Calculated properties

We ran r²SCAN+rVV10 on t-ZrO2 (space group P42/nmc) co-doped with 3.12% Y and 3.12% Ga on cation sites plus 1.56% compensating V_O per O site (zero stress, one Zr30YGaO63 special quasirandom structure (SQS)) (remark: not checked against measurements) and found that its K_VRH is 191 GPa and its G_VRH is 74 GPa.